Calculated properties

binary-encounter-Bethe (BEB) theory on G0W0 levels//ωB97X-D3(BJ) gives gaseous Si(CH2tBu)(OMe)3 (name: trimethoxy(neopentyl)silane) (remark: not checked against measurements) an electron energy at the peak of the ionization cross section of 77 eV.
r²SCAN ΔSCF on r²SCAN+rVV10 geometries predicts that a surface Si atom (bonded to 4 O, and to C of the adsorbate; 1.4 Å below the adsorbate-free surface's top heavy atom) beside intact adsorbed MgCp2 on amorphous SiO2 after drying, with 1.4 free OH/nm² and exposed, strained Si centers (θ = 0.69 nm⁻²) (remark: its lab check passed, but had no case like this; one small patch, and a learned potential made the glass; the surface is metastable, as it has a lower form; partly dissociated, with a bond stretched by over 18%; at best metastable, as a reacted form is lower) has a core-level Si 2p3/2 binding energy (from the vacuum level of the adsorbate-free surface, calibrated to one measured line) of 108.76 eV, a core-level Si 2p3/2 binding-energy shift (relative to the substrate's own line) of -0.05 eV, an initial-state part of the Si 2p3/2 shift (relative to the substrate's own line) of 0.57 eV and a final-state (screening) part of the Si 2p3/2 shift (relative to the substrate's own line) of -0.62 eV.
RPBE ΔSCF on r²SCAN+rVV10 geometries predicts that an N atom (in NH2; bonded to 2 H, and to 2 Rh of the surface) of the adsorbed product of the step NH3 → NH2* + H* (NH3 dissociates at a bond to H) on adsorbate-free Rh (111) facet (θ = 1.01 nm⁻²) (remark: not checked against measurements; the product may have lower forms) has a core-level N 1s binding-energy shift (relative to N bonded to 3 H in gaseous NH3, after adding the adsorbate-free surface's work function) of -2.43 eV.
PBEsol ΔSCF on r²SCAN+rVV10 geometries gives an O atom (bonded to C, and to Hf of the surface) of intact adsorbed CO2 on a-HfO2 with F coverage of 6.7 nm⁻² (θ = 0.84 nm⁻²) (remark: its lab check passed, but had no case like this; one small patch, and a learned potential made the glass; the surface is metastable, as it has a lower form; a bond of the surface opens) a core-level O 1s binding energy (from the vacuum level of the adsorbate-free surface, calibrated to one measured line) of 541.22 eV and a core-level O 1s binding-energy shift (relative to the substrate's own line) of 5.44 eV.